Relaxed structures from a DFT study of interstitial B in Ga7AlAs8 (F-43m)

They can include metastable forms and reference structures, such as a clean host or a free molecule. Learned potentials proposed many of the starting structures, and made any amorphous part.

A periodic cell (Al8As64BGa56, charge +1), relaxed in r2SCAN:
129
Lattice="-11.3396 0 11.3396 0 11.3396 11.3396 -11.3396 11.3396 0" pbc="T T T"
As -1.415 1.44 1.374
As -4.243 4.251 1.407
As -7.057 7.081 1.37
As -9.912 9.928 1.374
Ga -5.682 8.48 2.845
Ga -11.351 14.154 2.846
Ga -2.851 5.647 2.871
As -9.894 7.052 4.113
As -12.783 9.949 4.118
As -4.251 1.414 4.23
As -7.082 4.25 4.23
As -7.072 9.933 4.22
As -9.906 12.759 4.227
As -1.419 4.232 4.27
As -4.263 7.08 4.27
Ga -8.452 8.425 5.512
Al -11.406 11.373 5.527
Ga -8.489 2.843 5.664
Al -5.678 5.654 5.667
Ga -2.839 8.499 5.676
Ga -16.991 11.348 5.672
Ga -5.681 11.335 5.681
Ga -14.184 14.156 5.673
Ga -8.504 14.159 5.676
Ga -11.341 16.999 5.677
As -12.674 7.153 6.807
As -9.997 9.826 6.805
As -7.076 1.423 7.083
As -4.259 4.243 7.083
As -9.931 4.266 7.068
As -7.104 7.091 7.065
As -1.418 7.081 7.085
As -15.564 9.905 7.072
As -4.257 9.921 7.088
As -12.742 12.728 7.071
As -7.138 12.702 7.102
As -9.92 15.58 7.087
B -11.346 8.495 7.44
Ga -8.522 5.686 8.487
Ga -2.837 5.659 8.491
Ga -14.064 5.772 8.477
Ga -5.679 8.496 8.492
Ga -8.619 11.221 8.475
Ga -14.161 11.327 8.497
Ga -17.007 14.175 8.509
Ga -11.347 14.163 8.494
Ga -11.355 8.514 9.391
As -9.912 1.425 9.903
As -12.722 4.291 9.912
As -7.1 4.262 9.912
As -15.555 7.113 9.91
As -4.263 7.076 9.904
As -18.413 9.928 9.905
As -7.122 9.891 9.909
As -1.418 9.919 9.907
As -15.587 12.747 9.919
As -9.952 12.719 9.911
As -4.256 12.757 9.909
As -12.761 15.581 9.907
As -7.081 15.584 9.902
As -9.92 18.422 9.908
As -9.786 6.955 10.214
As -12.905 10.065 10.234
Ga -8.507 2.834 11.336
Ga -5.67 5.667 11.331
Ga -2.846 8.503 11.312
Al -17.011 11.338 11.333
Al -5.698 11.342 11.3
Ga -8.493 14.142 11.304
Ga -14.174 14.174 11.331
Al -11.336 16.996 11.308
Al -11.355 5.594 11.471
Ga -14.267 8.476 11.489
Ga -8.414 8.529 11.479
Ga -11.314 11.429 11.485
As -4.286 9.918 12.708
As -7.088 12.744 12.746
As -18.42 12.76 12.741
As -15.601 15.582 12.745
As -9.923 15.56 12.706
As -12.765 18.41 12.711
As -9.901 4.206 12.819
As -12.767 7.071 12.817
As -7.036 7.061 12.822
As -15.646 9.946 12.824
As -9.908 9.933 12.821
As -12.781 12.808 12.825
Ga -19.844 11.337 14.142
Ga -2.874 11.369 14.081
Ga -14.173 17.007 14.141
Ga -8.465 16.962 14.079
Ga -11.343 19.84 14.092
Ga -11.341 8.501 14.214
Ga -14.183 11.344 14.216
Ga -8.482 11.357 14.214
Ga -17.013 14.17 14.175
Ga -11.317 14.189 14.186
Ga -5.669 14.171 14.155
Ga -19.834 16.994 14.214
Ga -16.991 19.86 14.186
As -9.917 7.079 15.611
As -12.759 9.925 15.613
As -7.069 9.923 15.612
As -15.607 12.768 15.617
As -9.92 12.766 15.611
As -18.409 15.576 15.618
As -12.775 15.572 15.561
As -15.605 18.404 15.562
Ga -11.267 16.952 16.854
Ga -14.218 19.909 16.855
Al -11.335 11.342 17.016
Ga -14.176 14.182 17.025
Al -16.996 17.008 17.019
Ga -19.837 19.844 17.018
As -9.919 9.922 18.422
As -12.754 12.759 18.423
As -15.546 15.639 18.443
As -18.417 18.422 18.423
Ga -11.336 8.502 19.834
Ga -14.173 11.341 19.838
Ga -8.498 11.338 19.828
Ga -17.006 14.167 19.826
Ga -11.338 14.179 19.833
Ga -19.842 17.007 19.835
Ga -17.002 19.844 19.832
Ga -11.339 11.348 22.648
Ga -14.174 14.198 22.639
Ga -16.978 16.996 22.641
Ga -19.83 19.84 22.647

A periodic cell (Al8As64BGa56, charge -1), relaxed in r2SCAN:
129
Lattice="-11.3396 0 11.3396 0 11.3396 11.3396 -11.3396 11.3396 0" pbc="T T T"
Ga -8.49 8.499 0.018
As -1.406 1.416 1.421
As -4.232 4.253 1.414
As -7.059 7.093 1.438
As -9.882 9.913 1.471
Ga -8.491 5.675 2.834
Ga -11.302 14.142 2.846
Ga -8.427 11.234 2.985
As -10.124 6.991 4.148
As -4.268 1.445 4.241
As -4.146 7.073 4.232
As -12.824 9.945 4.229
As -1.381 4.234 4.255
As -7.063 4.281 4.254
As -9.917 12.711 4.294
As -6.805 9.878 4.386
Al -5.589 5.686 5.627
Ga -5.672 0.015 5.66
Ga -8.495 2.86 5.655
Ga -2.866 2.877 5.672
Ga -9.34 8.57 5.718
Al -11.513 11.434 5.662
Ga -8.484 14.142 5.688
B -7.447 8.998 6.129
As -6.829 7.235 7.02
As -7.044 12.7 7.039
As -7.084 1.438 7.083
As -9.889 4.309 7.074
As -4.253 4.282 7.098
As -12.829 7.07 7.103
As -1.369 7.081 7.087
As -15.608 9.94 7.097
As -4.162 9.95 7.109
As -12.827 12.848 7.117
As -9.912 15.554 7.109
As -10.364 10.09 7.27
Ga -7.921 10.452 7.61
Ga -8.444 5.836 8.386
Ga -11.293 2.875 8.512
Ga -5.674 2.864 8.51
Ga -17.017 8.505 8.51
Ga -19.829 11.348 8.506
Ga -14.194 11.365 8.517
Ga -5.698 14.124 8.512
Ga -14.107 16.983 8.504
Ga -8.488 16.986 8.503
Ga -11.531 8.486 8.62
Ga -5.472 8.473 8.618
Ga -11.268 14.097 8.593
As -9.751 12.601 9.749
As -9.892 1.434 9.935
As -12.749 4.263 9.92
As -7.101 4.326 9.876
As -15.611 7.083 9.94
As -9.929 7.118 9.887
As -18.422 9.93 9.937
As -7.044 9.882 9.856
As -4.224 12.748 9.912
As -15.616 12.782 9.942
As -12.714 15.575 9.924
As -7.106 15.555 9.936
As -9.897 18.417 9.934
As -4.127 7.033 9.982
As -1.36 9.935 9.95
As -12.834 9.968 10.016
Ga -14.16 2.832 11.332
Al -11.308 5.674 11.316
Ga -5.658 5.681 11.332
Ga -8.493 8.535 11.294
Ga -11.255 11.437 11.253
Al -5.703 11.352 11.279
Ga -8.619 14.113 11.272
Ga -19.81 14.193 11.35
Ga -14.156 14.186 11.339
Al -11.335 17.015 11.345
Ga -5.685 16.983 11.337
Ga -14.206 8.508 11.376
Ga -22.626 11.348 11.376
Al -17.013 11.352 11.36
Ga -14.151 19.876 11.357
As -12.72 7.093 12.733
As -7.094 7.099 12.73
As -9.917 9.949 12.718
As -4.29 9.944 12.719
As -12.713 12.763 12.723
As -7.101 12.779 12.71
As -15.599 15.595 12.747
As -12.782 18.427 12.736
As -9.915 4.25 12.757
As -15.585 9.943 12.771
As -18.434 12.722 12.813
As -9.91 15.607 12.754
Ga -14.102 5.65 14.149
Ga -14.104 11.348 14.142
Ga -8.49 11.353 14.139
Ga -2.883 11.354 14.144
Ga -5.688 14.18 14.144
Ga -11.429 19.87 14.127
Ga -16.92 8.475 14.178
Ga -11.3 8.516 14.151
Ga -5.68 8.515 14.153
Ga -16.997 14.178 14.173
Ga -11.331 14.192 14.162
Ga -19.825 17.008 14.164
Ga -14.195 17.02 14.172
As -15.463 12.829 15.528
As -9.902 7.085 15.586
As -12.71 9.932 15.581
As -7.088 9.936 15.582
As -9.902 12.774 15.575
As -18.429 15.581 15.592
As -12.78 15.586 15.583
As -15.616 18.432 15.586
Ga -14.115 8.522 17.019
Al -11.307 11.361 17
Ga -16.8 11.469 16.976
Ga -14.147 14.202 17.031
Ga -22.635 16.987 17.018
Al -17.017 17.001 17.005
Ga -11.426 16.972 17.029
Ga -19.832 19.849 17.006
Ga -14.21 19.855 17.007
As -9.908 9.933 18.427
As -12.7 12.793 18.428
As -15.628 15.567 18.434
As -18.423 18.423 18.425
Ga -14.094 11.358 19.852
Ga -14.225 16.982 19.854
Ga -22.645 19.842 19.858

A periodic cell (Al4As32BGa28, charge -1), relaxed in r2SCAN with forces of up to 0.27 eV/Å left:
65
Lattice="0 11.3396 0 -11.3396 0 0 0 0 11.3396" pbc="T T T"
Ga -11.306 0.062 0.044
Ga -8.512 2.902 0.005
Al -0.034 5.651 0.019
Ga -8.573 8.495 0.013
Ga -2.83 8.503 0.013
Ga -5.69 5.756 0.068
As -7.024 1.481 1.371
As -1.463 1.486 1.377
As -1.417 7.084 1.442
As -4.229 9.954 1.429
As -9.94 4.269 1.455
As -4.25 4.349 1.47
As -7.117 7.156 1.471
As -9.909 9.963 1.451
Ga -2.804 0.041 2.827
Ga -8.448 0.054 2.831
Ga -0.02 2.832 2.843
Ga -5.65 2.897 2.848
Ga -11.335 8.525 2.838
Ga -8.502 5.682 2.865
Ga -2.835 5.685 2.879
Ga -5.666 8.563 2.859
As -4.274 7.076 4.24
As -1.414 9.934 4.247
As -9.909 1.437 4.253
As -4.247 1.439 4.259
As -7.109 4.249 4.283
As -1.427 4.242 4.295
As -9.927 7.103 4.267
As -7.056 9.996 4.291
Ga -2.827 8.447 5.59
Al -11.318 0.005 5.66
Ga -5.639 0.068 5.747
Ga -8.489 2.811 5.731
Ga -2.854 2.822 5.73
Al -5.686 5.675 5.68
Ga 0.001 5.669 5.685
Ga -8.492 8.542 5.662
As -4.209 9.815 6.976
As -1.399 1.377 7.109
As -9.935 4.252 7.093
As -4.262 4.3 7.109
As -7.105 7.098 7.085
As -1.402 7.103 7.079
As -9.896 9.952 7.091
As -7.006 1.529 7.202
Ga -2.576 10.997 8.43
Ga -8.447 0.033 8.504
Ga -0.007 2.836 8.529
Ga -8.589 5.749 8.503
Ga -2.818 5.694 8.503
Ga -11.273 8.484 8.495
Ga -5.676 8.517 8.501
Ga -5.673 3.126 8.763
As -4.616 0.485 9.197
As -9.896 1.442 9.93
As -1.432 4.263 9.933
As -4.253 7.102 9.929
As -7.223 4.473 9.987
As -9.98 7.075 9.952
As -1.25 9.822 10.008
As -7.166 9.858 9.962
B -4.418 2.178 10.087
Ga -2.98 2.903 11.313
Al -5.668 11.292 11.312

A periodic cell (Al8As64BGa56, charge -1), relaxed in r2SCAN with forces of up to 0.14 eV/Å left:
129
Lattice="-11.3396 0 11.3396 0 11.3396 11.3396 -11.3396 11.3396 0" pbc="T T T"
As -1.409 1.426 1.429
As -4.247 4.262 1.427
As -7.098 7.083 1.426
As -9.921 9.92 1.418
Ga -11.337 8.516 2.836
Ga -5.665 2.851 2.856
Ga -2.824 5.665 2.859
Ga -5.664 8.491 2.851
Ga -14.168 11.346 2.85
As -9.921 7.087 4.25
As -7.084 9.935 4.241
As -9.918 12.752 4.247
As -4.248 1.424 4.27
As -1.411 4.248 4.287
As -7.092 4.256 4.272
As -4.245 7.1 4.252
As -12.746 9.92 4.256
Al -5.682 5.718 5.64
Ga -8.466 2.81 5.721
Ga -8.508 8.526 5.658
Al -11.346 11.356 5.675
Ga -14.188 14.178 5.705
Ga -16.985 11.386 5.757
As -4.226 4.374 7.021
As -15.542 9.815 6.988
As -9.92 4.26 7.085
As -12.739 7.077 7.078
As -7.097 7.113 7.08
As -1.392 7.138 7.084
As -9.924 9.935 7.081
As -4.252 9.933 7.086
As -12.76 12.744 7.123
As -7.083 12.764 7.086
As -9.927 15.589 7.085
As -6.987 1.528 7.202
Ga -11.332 2.848 8.512
Ga -14.164 5.676 8.506
Ga -8.559 5.731 8.492
Ga -2.803 5.711 8.491
Ga -17.01 8.521 8.505
Ga -11.295 8.477 8.496
Ga -5.672 8.515 8.511
Ga -14.003 11.083 8.458
Ga -8.502 11.344 8.508
Ga -19.772 11.377 8.527
Ga -11.344 14.188 8.523
Ga -8.505 17.005 8.5
Ga -5.611 3.169 8.624
As -16.087 11.76 9.334
As -9.912 1.428 9.925
As -12.748 4.262 9.934
As -15.584 7.097 9.922
As -9.927 7.104 9.944
As -4.252 7.098 9.928
As -7.083 9.937 9.935
As -1.41 9.935 9.928
As -9.914 12.766 9.929
As -4.249 12.765 9.928
B -15.67 13.582 9.888
As -12.741 15.633 9.917
As -7.08 15.601 9.928
As -9.96 18.389 9.905
As -7.191 4.405 9.962
As -18.519 9.824 9.966
As -12.639 9.838 9.978
Ga -14.286 14.23 11.212
Ga -14.168 2.843 11.348
Ga -8.497 2.853 11.334
Ga -17.003 5.685 11.347
Ga -2.835 8.516 11.345
Ga -22.669 11.352 11.345
Al -11.353 17.012 11.337
Ga -8.579 19.775 11.34
Al -11.329 5.674 11.354
Ga -5.69 5.722 11.379
Ga -14.159 8.488 11.358
Ga -8.512 8.531 11.354
Al -17.047 11.144 11.414
Ga -11.331 11.375 11.372
Al -5.669 11.359 11.352
Ga -8.5 14.185 11.351
As -18.385 12.757 12.723
As -12.827 12.805 12.685
As -9.916 4.255 12.77
As -12.742 7.075 12.782
As -7.093 7.141 12.795
As -15.556 9.88 12.82
As -4.253 9.94 12.765
As -9.915 9.952 12.783
As -7.083 12.77 12.776
As -15.597 15.627 12.758
As -9.935 15.598 12.755
As -12.755 18.435 12.76
Ga -19.826 11.36 14.15
Ga -11.365 14.157 14.142
Ga -8.503 5.685 14.185
Ga -11.335 8.52 14.187
Ga -5.667 8.546 14.211
Ga -14.15 11.368 14.167
Ga -8.494 11.358 14.212
Ga -22.673 14.188 14.191
Ga -16.995 14.193 14.16
Ga -14.177 17.005 14.157
Ga -8.502 16.994 14.18
As -9.911 7.109 15.606
As -12.74 9.955 15.598
As -7.063 9.969 15.646
As -15.585 12.77 15.586
As -9.921 12.787 15.598
As -18.428 15.589 15.59
As -12.756 15.593 15.576
As -15.601 18.391 15.556
Ga -14.159 19.769 16.933
Ga -11.332 5.693 17.019
Ga -14.166 8.529 16.997
Ga -17.003 11.351 17.002
Al -11.317 11.362 17.017
Ga -19.848 14.176 17.003
Ga -14.169 14.187 17.009
Al -17.016 17.012 17.003
Ga -11.333 16.998 17.002
Ga -19.833 19.87 17.029
As -9.885 9.973 18.444
As -12.751 12.768 18.431
As -15.592 15.606 18.424
As -18.424 18.424 18.429
Ga -11.309 8.543 19.841
Ga -14.169 11.35 19.846
Ga -17.002 14.185 19.845

A periodic cell (Al8As64BGa56, atomic moments summing to 0.5 μB), relaxed in r2SCAN with forces of up to 0.20 eV/Å left:
129
Lattice="-11.3396 0 11.3396 0 11.3396 11.3396 -11.3396 11.3396 0" pbc="T T T"
Ga -5.658 5.686 0.027
As -1.416 1.424 1.423
As -4.239 4.258 1.425
As -7.034 7.154 1.424
As -9.92 9.927 1.425
Ga -2.842 0.014 2.84
Ga -8.508 5.838 2.849
Ga -5.674 2.872 2.852
Ga -11.344 8.534 2.867
As -7.123 4.306 4.216
As -4.259 1.437 4.254
As -1.411 4.257 4.261
As -4.246 7.097 4.261
As -9.919 7.162 4.316
As -7.075 9.941 4.265
As -12.762 9.958 4.27
As -9.918 12.764 4.259
Ga -5.672 0.013 5.669
Ga -2.839 2.849 5.68
Ga -8.487 2.87 5.66
Ga -11.315 5.689 5.68
Al -5.685 5.679 5.653
Ga -14.173 8.521 5.674
Ga -8.481 8.537 5.699
Ga -2.823 8.502 5.681
Al -11.344 11.369 5.683
As -7.087 1.434 7.082
As -9.914 4.257 7.091
As -4.269 4.269 7.072
As -12.764 7.086 7.085
As -7.078 7.095 7.091
As -1.415 7.085 7.1
As -15.595 9.936 7.089
As -9.942 9.915 7.065
As -4.249 9.922 7.091
As -12.756 12.784 7.105
As -7.079 12.759 7.089
As -9.922 15.594 7.091
Ga -8.486 11.276 8.441
Ga -8.504 0.015 8.5
Ga -11.337 2.845 8.511
Ga -5.664 2.848 8.501
Ga -14.176 5.669 8.504
Ga -8.498 5.681 8.507
Ga -17.008 8.52 8.513
Ga -11.339 8.502 8.499
Ga -5.659 8.503 8.513
Ga -14.175 11.354 8.508
Ga -11.336 14.199 8.534
Ga -14.177 16.998 8.506
Ga -8.506 17.011 8.506
As -9.898 12.657 9.824
As -9.92 1.425 9.927
As -12.754 4.262 9.929
As -7.083 4.26 9.925
As -15.595 7.086 9.924
As -9.921 7.092 9.921
As -4.243 7.088 9.925
As -12.759 9.919 9.917
As -7.076 9.922 9.922
As -1.412 9.928 9.928
As -18.414 9.955 9.92
As -15.579 12.782 9.924
As -4.246 12.758 9.923
As -7.067 15.605 9.927
As -9.891 18.467 9.907
As -12.726 15.659 9.956
Ga -8.358 13.97 11.2
Ga -14.169 2.84 11.341
Ga -8.503 2.845 11.345
Al -11.338 5.681 11.341
Ga -5.666 5.679 11.343
Ga -19.817 8.532 11.34
Ga -14.173 8.502 11.34
Ga -8.497 8.507 11.334
Ga -2.847 8.523 11.343
Ga -22.674 11.345 11.348
Ga -11.339 11.328 11.335
Al -5.648 11.329 11.336
Al -17 11.367 11.336
Ga -14.15 14.199 11.34
Al -11.303 17.144 11.397
As -10.427 14.776 12.214
As -15.616 9.909 12.737
As -9.928 4.261 12.756
As -12.755 7.091 12.761
As -7.086 7.09 12.762
As -9.919 9.92 12.755
As -4.254 9.928 12.767
As -12.856 12.661 12.767
As -7.037 12.718 12.791
As -18.426 12.762 12.759
As -15.592 15.594 12.759
As -12.787 18.476 12.795
B -9.856 16.477 12.88
Ga -14.167 5.679 14.185
Ga -16.985 8.532 14.191
Ga -11.34 8.509 14.178
Ga -19.842 11.348 14.18
Ga -14.236 11.277 14.188
Ga -8.502 11.321 14.181
Ga -22.674 14.181 14.179
Ga -17.011 14.18 14.178
Ga -19.842 17.007 14.176
Ga -14.185 17.018 14.175
Ga -17.002 19.842 14.18
Ga -11.472 13.983 14.293
As -9.919 7.09 15.592
As -12.759 9.921 15.599
As -7.081 9.915 15.601
As -9.895 12.723 15.639
As -15.585 12.765 15.593
As -18.42 15.599 15.601
As -12.746 15.61 15.599
As -15.589 18.429 15.606
Al -11.345 11.327 17.03
Ga -16.994 11.358 17.017
Ga -19.838 14.18 17.013
Ga -14.165 14.184 17.013
Ga -22.675 17.018 17.016
Al -17.011 17.02 17.018
Ga -19.843 19.841 17.019
As -9.918 9.926 18.429
As -12.751 12.763 18.432
As -15.591 15.599 18.42
As -18.422 18.432 18.44
Ga -11.334 8.515 19.841
Ga -14.167 11.343 19.844
Ga -16.992 14.179 19.841

A periodic cell (Al4As32BGa28, charge +3), relaxed in r2SCAN with forces of up to 0.20 eV/Å left:
65
Lattice="0 11.3396 0 -11.3396 0 0 0 0 11.3396" pbc="T T T"
Ga -5.665 5.673 0.046
Ga -2.912 8.426 0.146
Ga -8.404 2.935 0.15
Ga 0.001 11.337 0.665
As -7.086 1.375 1.436
As -4.249 4.245 1.429
As -9.964 4.252 1.436
As -7.094 7.09 1.429
As -1.392 7.072 1.445
As -4.267 9.946 1.445
As -1.542 1.51 1.6
As -9.826 9.797 1.602
Ga -5.683 2.849 2.838
Ga -8.489 5.656 2.838
Ga -8.457 0.007 2.936
Ga -11.334 2.88 2.934
Ga -2.85 5.673 2.852
Ga -0.03 8.439 2.944
Ga -5.665 8.486 2.853
Ga -2.901 11.308 2.945
As -9.925 1.415 4.281
As -4.311 1.427 4.282
As -7.082 4.256 4.257
As -1.429 4.299 4.291
As -9.911 7.029 4.28
As -4.259 7.078 4.266
As -7.038 9.909 4.29
As -1.431 9.907 4.291
Ga -2.892 2.884 5.633
Ga -8.454 8.447 5.632
Ga -8.497 2.84 5.656
Al -5.672 5.667 5.683
Ga -0.005 5.673 5.716
Ga -2.848 8.491 5.68
Ga -5.666 11.332 5.717
Al -0.005 11.333 5.662
As -1.458 1.452 6.993
As -9.887 9.88 6.993
As -7.078 1.453 7.092
As -9.885 4.259 7.091
As -4.261 4.267 7.102
As -7.072 7.077 7.101
As -1.433 7.091 7.109
As -4.247 9.904 7.11
Ga -2.904 0.127 8.41
Ga -0.133 2.934 8.368
Ga -11.211 8.434 8.41
Ga -8.405 11.204 8.369
Ga -5.656 2.844 8.515
Ga -8.496 5.682 8.514
Ga -2.838 5.669 8.515
Ga -5.67 8.499 8.515
B -11.303 0.038 9.843
As -9.959 1.38 9.759
As -1.331 10.007 9.799
As -4.266 1.421 9.941
As -7.087 4.252 9.924
As -1.428 4.258 9.934
As -9.919 7.072 9.942
As -4.246 7.092 9.928
As -7.08 9.911 9.935
Ga -2.854 2.848 11.324
Al -0.008 5.667 11.335
Ga -8.491 8.485 11.324
Al -5.671 11.331 11.335

A periodic cell (Al8As64BGa56, charge +3), relaxed in r2SCAN:
129
Lattice="-11.3396 0 11.3396 0 11.3396 11.3396 -11.3396 11.3396 0" pbc="T T T"
As -1.402 1.416 1.418
As -4.244 4.251 1.429
As -7.088 7.096 1.431
As -9.921 9.935 1.419
Ga -2.837 5.674 2.853
Ga -5.661 8.499 2.853
As -12.712 9.963 4.184
As -4.246 1.428 4.253
As -1.418 4.249 4.254
As -7.081 4.261 4.261
As -9.91 7.094 4.257
As -4.252 7.084 4.261
As -7.089 9.919 4.252
As -9.895 12.783 4.255
Ga -14.089 8.592 5.61
Ga -2.84 2.851 5.678
Al -5.666 5.675 5.674
Ga -0.02 5.675 5.675
Ga -8.487 8.5 5.68
Ga -2.838 8.499 5.671
Ga -5.664 11.315 5.676
Al -11.311 11.368 5.692
As -7.087 1.427 7.094
As -9.912 4.254 7.095
As -4.256 4.26 7.087
As -12.754 7.082 7.081
As -7.08 7.083 7.087
As -1.424 7.089 7.09
As -15.595 9.926 7.083
As -9.918 9.917 7.081
As -4.249 9.912 7.091
As -7.085 12.741 7.078
As -12.759 12.764 7.08
As -9.934 15.592 7.077
Ga -5.662 2.851 8.501
Ga -8.489 5.676 8.502
Ga -2.84 5.67 8.5
Ga -11.317 8.538 8.542
Ga -5.671 8.5 8.501
Ga -0.006 8.5 8.497
Ga -8.506 11.332 8.517
Ga -2.841 11.331 8.499
Ga -14.14 11.366 8.54
Ga -11.346 14.176 8.517
Ga -5.732 14.18 8.514
Ga -8.499 16.948 8.513
Ga -14.106 5.613 8.584
Ga -17.066 8.569 8.577
As -9.921 1.416 9.934
As -7.087 4.252 9.921
As -15.6 7.081 9.934
As -9.917 7.079 9.921
As -4.251 7.09 9.915
As -12.746 9.936 9.939
As -7.083 9.917 9.916
As -1.422 9.917 9.919
As -15.598 12.765 9.921
As -9.925 12.756 9.918
As -4.26 12.767 9.899
As -12.764 15.598 9.915
As -9.914 18.419 9.897
As -12.721 4.189 9.957
As -18.487 9.954 9.957
As -7.102 15.579 9.953
Ga -5.664 5.676 11.319
Ga -8.504 8.517 11.333
Ga -2.843 8.499 11.333
Al -5.686 11.338 11.334
Ga -0.008 11.328 11.329
Ga -19.834 14.181 11.345
Ga -14.162 14.177 11.334
Al -11.344 16.995 11.332
Al -11.314 5.688 11.364
Ga -14.142 8.535 11.368
Al -16.987 11.363 11.363
Ga -11.323 11.354 11.357
Ga -2.863 14.143 11.36
Ga -8.527 14.154 11.362
Ga -5.703 16.977 11.377
Ga -8.535 19.812 11.359
As -7.087 7.078 12.744
As -15.603 15.592 12.745
As -9.895 4.254 12.782
As -12.759 7.076 12.763
As -15.6 9.918 12.764
As -9.924 9.916 12.759
As -4.263 9.901 12.765
As -18.421 12.782 12.782
As -12.763 12.755 12.755
As -7.082 12.759 12.757
As -9.923 15.599 12.757
As -12.78 18.419 12.763
Ga -2.867 11.36 14.144
Ga -11.317 19.809 14.143
Ga -11.348 8.514 14.176
Ga -5.73 8.514 14.179
Ga -19.834 11.345 14.184
Ga -14.163 11.331 14.176
Ga -8.527 11.364 14.153
Ga -22.672 14.183 14.183
Ga -16.986 14.206 14.21
Ga -11.319 14.154 14.152
Ga -5.686 14.181 14.18
Ga -14.165 16.95 14.178
Ga -19.812 17.031 14.207
Ga -8.5 16.994 14.18
As -9.935 7.077 15.594
As -12.763 9.916 15.598
As -7.103 9.952 15.576
As -15.602 12.742 15.595
As -9.923 12.759 15.598
As -12.73 15.577 15.576
As -18.313 15.707 15.708
As -15.771 18.247 15.678
Ga -8.496 8.511 16.949
Ga -14.168 14.181 16.95
B -17.092 16.93 16.936
Al -11.345 11.337 16.994
Ga -5.703 11.372 16.977
Ga -19.809 14.206 17.032
Ga -8.5 14.18 16.995
Ga -11.308 16.976 16.976
As -15.772 15.684 18.25
As -18.334 18.244 18.247
Al -15.703 18.308 18.281
As -9.912 9.899 18.416
As -12.781 12.765 18.419
Ga -8.533 11.356 19.813
Ga -11.32 14.143 19.813

A periodic cell (Al8As64BGa56, charge +3), relaxed in r2SCAN:
129
Lattice="-11.3396 0 11.3396 0 11.3396 11.3396 -11.3396 11.3396 0" pbc="T T T"
Ga -5.67 5.668 0.011
Ga -11.347 11.327 0.653
As -4.259 4.254 1.439
As -7.086 7.081 1.436
As -1.531 1.528 1.587
As -9.809 9.805 1.597
Ga -5.661 8.502 2.842
Ga -11.354 8.456 2.962
Ga -14.224 11.325 2.956
Ga -8.458 11.352 2.96
Ga -11.328 14.223 2.955
As -4.288 1.443 4.308
As -7.082 4.259 4.266
As -1.447 4.286 4.309
As -9.897 7.05 4.311
As -4.261 7.079 4.262
As -12.757 9.925 4.312
As -7.052 9.894 4.31
As -9.923 12.76 4.308
Al -5.671 5.671 5.687
Ga -14.185 8.493 5.697
Ga -8.5 8.497 5.719
Al -11.339 11.343 5.721
Ga -14.183 14.18 5.721
Ga -8.491 14.186 5.698
As -7.088 1.436 7.08
As -9.907 4.249 7.083
As -4.268 4.265 7.118
As -12.757 7.089 7.108
As -7.078 7.073 7.117
As -1.441 7.085 7.082
As -15.59 9.921 7.107
As -9.92 9.92 7.109
As -4.251 9.902 7.083
As -12.76 12.76 7.112
As -7.088 12.755 7.106
As -9.922 15.59 7.105
Ga -8.525 5.684 8.524
Ga -11.343 8.512 8.52
Ga -5.688 8.521 8.523
Ga -14.17 11.336 8.521
Ga -8.513 11.343 8.52
Ga -16.994 14.155 8.526
Ga -11.336 14.169 8.521
Ga -14.16 16.991 8.527
As -9.985 1.358 9.771
As -1.346 9.997 9.764
As -7.097 4.242 9.918
As -12.773 4.271 9.932
As -15.596 7.082 9.937
As -9.929 7.092 9.935
As -4.244 7.097 9.919
As -18.409 9.907 9.933
As -12.761 9.919 9.935
As -7.095 9.927 9.933
As -15.588 12.75 9.937
As -9.923 12.758 9.935
As -4.274 12.772 9.93
As -12.753 15.586 9.936
As -7.084 15.595 9.937
As -9.907 18.407 9.93
Al -11.348 5.689 11.336
Ga -14.176 8.503 11.343
Ga -8.515 8.515 11.344
Al -16.989 11.33 11.339
Ga -11.341 11.338 11.34
Al -5.691 11.347 11.333
Ga -14.165 14.164 11.345
Ga -8.506 14.175 11.342
Al -11.332 16.989 11.334
Ga -17.01 17.008 11.372
Ga -19.747 14.269 11.506
Ga -14.272 19.744 11.508
As -9.969 4.257 12.783
As -12.764 7.082 12.757
As -7.093 7.095 12.755
As -15.598 9.913 12.76
As -9.926 9.925 12.76
As -4.259 9.97 12.779
As -18.422 12.706 12.785
As -12.753 12.753 12.759
As -7.083 12.762 12.755
As -15.583 15.586 12.758
As -9.917 15.598 12.757
As -12.706 18.421 12.783
Ga -14.176 5.68 14.181
Ga -11.343 8.501 14.159
Ga -14.177 11.335 14.158
Ga -8.502 11.342 14.159
Ga -17.015 14.191 14.181
Ga -11.335 14.176 14.157
Ga -5.685 14.174 14.184
Ga -19.829 17.006 14.18
Ga -14.19 17.015 14.183
Ga -8.506 16.996 14.184
Ga -17.005 19.831 14.179
As -9.932 7.071 15.57
As -12.762 9.917 15.572
As -7.075 9.929 15.57
As -15.609 12.745 15.567
As -9.921 12.758 15.573
As -18.429 15.591 15.599
As -12.746 15.606 15.568
As -15.591 18.431 15.599
Ga -14.225 14.223 16.934
Ga -19.797 19.794 16.939
Ga -14.171 8.508 16.981
Al -11.343 11.339 16.952
Ga -17.006 11.36 17.03
Ga -8.513 14.168 16.983
Ga -22.658 17.012 17.029
Al -17.01 17.011 17.008
Ga -11.364 17.005 17.03
Ga -17.015 22.655 17.029
As -9.893 9.889 18.313
As -12.792 12.79 18.31
As -15.597 15.598 18.421
As -18.42 18.421 18.423
Ga -14.267 11.478 19.719
Ga -11.48 14.261 19.722
Ga -22.541 19.748 19.716
Ga -19.753 22.537 19.718
Ga -17.023 14.197 19.837
Ga -19.823 16.995 19.838
Ga -14.197 17.022 19.838
Ga -16.996 19.823 19.84
B -11.329 11.344 21.179
Ga -14.208 14.205 22.658
Ga -19.815 19.812 22.659
